We ran transition-state theory on r2SCAN+rVV10 on the reaction Mo(MeCp)(CO)2(NO) → Mo(MeCp)(CO)2* + NO* (Mo(MeCp)(CO)2(NO) = dicarbonyl(methylcyclopentadienyl)(nitrosyl)molybdenum) on clean Ru(0001) (surface cell area 1.01 nm², p = 10 Pa) (remark: this method missed its lab check on sticking probabilities; with estimated vibrations) and found that its log10 of the prefactor of the reaction from the adsorbed state in s⁻¹ (250 °C) is 13.6 and its log10 of the rate constant of the reaction from the adsorbed state in s⁻¹ (250 °C) is 7.2. We ran rev-vdW-DF2 with HSE06 band edges on interstitial As in rutile SnO2 [P42/mnm] (with the pure elements as reservoirs) (remark: a lower state may be missing; an unsure finite-size correction; the guest may have taken a host atom's site; not checked against measurements) and found that its formation energy with Fermi level in mid gap is 1.30 eV and its most stable charge with Fermi level in mid gap is 3 e. We ran r2SCAN+rVV10 on hexafluorobutadiene adsorbed on bare W(110) (molecular adsorption, coverage 0.88 nm⁻²) (remark: at best metastable, as a reacted form is lower in r2SCAN+rVV10) and found that its deformation energy of the surface is 0.25 eV, its deformation energy of the adsorbate is 4.50 eV, its interaction energy of the deformed adsorbate and surface is -7.93 eV and its nonlocal dispersion term of the adsorption energy is -0.74 eV. We ran r2SCAN + a Boltzmann size-effect model on AuAl [P21/m] ((111) top surface, current in that plane and perpendicular to [1-10], single crystal with fully diffuse surfaces) (remark: not checked against measurements; its bulk resistivity comes from a calculation that missed its lab check) and found that its thin-film resistivity at 295 K (5 nm thick) is 19.8 μΩ cm, its thin-film resistivity at 295 K (10 nm thick) is 14.7 μΩ cm and its thin-film resistivity at 295 K (20 nm thick) is 12.0 μΩ cm. We ran r2SCAN+rVV10 on the reaction Si-O + HF → Si-F + H-O of one molecule with one Si-O bond in normal-density SiO₂ continuous random network generated by bond switching (at one 1.64 Å bond picked for a low product, with the attacked Si bonded to 4 O, and the leaving O to 2 Si at an angle of 143° to the bond, at the transition state) (remark: the glass is a bond-switching model) and found that its imaginary wavenumber with the rest of the glass held still is 536 cm-1, its distance from the attacked Si to the leaving O is 1.82 Å, its distance from the attacked Si to the molecule's F is 1.95 Å, its distance from the molecule's F to the transferred H is 1.20 Å and its distance from the leaving O to the transferred H is 1.18 Å. When the reactant complex of the gas-phase reaction MoCl5 + SiH(OSiH3)3 → Mo(Si(OSiH3)3)Cl4 + HCl (doublet; second reactant: a molecular model of a hydride; surface modeled: silica) is calculated with ωB97X-D3(BJ), the H-Cl distance (bond that the reaction forms) is 2.86 Å and the H-Cl Mayer bond order (bond that the reaction forms) is 0.00. When the gas-phase ion-pair formation e⁻ + i-C3F7I → CF3CICF3⁺ + F⁻ + e⁻ (parent molecule: heptafluoro-2-iodopropane) is calculated with B2GP-PLYP-D3(BJ)//ωB97X-D3(BJ) (remark: not checked against measurements), the thermochemical threshold energy at 0 K is 10.16 eV. We ran ωB97M-V//ωB97X-D3(BJ) on the formation of the GaHF⁺/F⁻ ion pair in electron collisions with free GaHF₂ molecules (remark: not checked against measurements) and found that its thermochemical threshold energy at 0 K is 9.98 eV. We ran HSE06 on r2SCAN geometries on an In atom (neighbours O at 2.04, 2.09, 2.10, 2.11 and 2.26 Å; nearest metal Zn at 2.85 Å; 6.44 Å from the defect) at an O vacancy holding one H (charge 0; as H on metal; the missing O was bonded to 2 Ga and 2 Zn; nearest metals Ga at 1.7 Å, Zn at 2.5 Å, Ga at 2.9 Å, In at 3.3 Å and Zn at 3.5 Å) in amorphous InGaZnO4 of low density (5.24 g/cm³) (remark: a learned potential made the glass; this form is never the stable one in HSE06) and found that its net s spin on the atom (in its PAW sphere) is 0.002 electrons, its net p spin on the atom (in its PAW sphere) is 0.002 electrons and its net d spin on the atom (in its PAW sphere) is 0.001 electrons. When an O atom (bonded to 3 In and 1 Zn; 3.40 Å from the defect) at interstitial H (charge +1; as a hydroxyl; nearest metals In at 2.5 Å, In at 2.7 Å, Zn at 2.8 Å, In at 2.9 Å and In at 3.0 Å) in amorphous indium gallium zinc oxide with an atomic ratio of In:Ga:Zn = 5:1:3 is calculated with r²SCAN (remark: not checked against measurements; a learned potential made the glass; without the cell's charged background, about 0.2 eV higher per unit of positive charge; with the core hole its sign may differ), the initial-state O 1s binding-energy shift (relative to its element's mean in the defect-free film) is 0.23 eV and the initial-state O 1s binding-energy shift (relative to the same atom without the defect) is 0.16 eV. When a surface Ir atom (bonded to O and 9 Ir, and to Hf of the adsorbate; 1.3 Å below the adsorbate-free surface's top heavy atom) beside intact adsorbed Hf(NMe2)4 on Ir(111), with a quarter layer of O in fcc hollows (2×2) (coverage 0.98 per nm²) is calculated with PBEsol ΔSCF on r2SCAN+rVV10 geometries (remark: its lab check passed, but had no case like this), the core-level Ir 4f7/2 binding energy (from the Fermi level, calibrated to one measured line) is 60.70 eV and the core-level Ir 4f7/2 binding-energy shift (relative to the substrate's own line) is -0.11 eV. We ran LAK on r2SCAN geometries on an O vacancy holding one H (charge 0; as H on metal; the missing O was bonded to 3 In; nearest metals In at 2.0 Å, In at 2.3 Å, In at 2.5 Å, In at 3.0 Å and In at 3.5 Å) in amorphous indium gallium zinc oxide with an atomic ratio of In:Ga:Zn = 3:2:1 (remark: not checked against measurements; a learned potential made the glass; it may ionize in a larger cell; this form is never the stable one in HSE06) and found that its standard deviation of the whole ESR pattern from In, Ga and H hyperfine splittings is 310.4 mT, its standard deviation of the whole ESR pattern from In, Ga and H hyperfine splittings (without the nucleus that adds most) is 160.2 mT and its participation ratio of the spin (as a share of a cell of about 170 atoms) is 0.055. We ran RPBE//rev-vdW-DF2 on Ta(HN(CH3)2)(N(CH3)2)2(NH2) adsorbed on N-terminated ε-TaN(10-11) (remark: the same calculation in rev-vdW-DF2 missed its lab check) and found that its formation energy (against Ta(s), CH4(g), NH3(g) and H2(g)) is 4.99 eV. We ran optB88-vdW//rev-vdW-DF2 on the reaction Ti(CH3CH(CH3)O)(CH3C(CH3)O)* → Ti(CH3CH(CH3)O)* + CH3C(CH3)O* on Al-terminated Al3Ti(110) (remark: the same calculation in rev-vdW-DF2 missed its lab check; the program warned about an electronic state; the saddle has no imaginary mode on a rigid slab) and found that its activation barrier from the adsorbed reactant is 1.34 eV. We ran r2SCAN on HSE06 geometries on an Y substitutional on Hf (YHf) in baddeleyite-type HfO₂ (charge 0, spin 1/2, about C1 symmetry, nucleus: O with 3 Hf at 2.04 to 2.15 Å, 2.69 Å from the atom with the most spin) (remark: a lower, rearranged state exists; in a test radical the isotropic part was over 25% off the all-electron value) and found that its isotropic ¹⁷O hyperfine coupling a is -3.85 MHz and its axial ¹⁷O hyperfine coupling b (A∥ = a + 2b) is -5.91 MHz. We ran harmonic transition-state theory on optB88-vdW//rev-vdW-DF2 on the reaction CH3OH* → CH2OH* + H* on Al-terminated γ-TiAl(110) (remark: the same calculation in rev-vdW-DF2 missed its lab check on barriers) and found that its log10 of the forward rate constant in s⁻¹ (200 °C) is -4.2, its log10 of the forward rate constant in s⁻¹ (300 °C) is -1.4, its log10 of the forward rate constant in s⁻¹ (400 °C) is 0.6, its log10 of the backward rate constant in s⁻¹ (300 °C, per site at unit coverages) is -1.2 and its log10 of the reaction probability per collision from the gas (300 °C) is -11.3.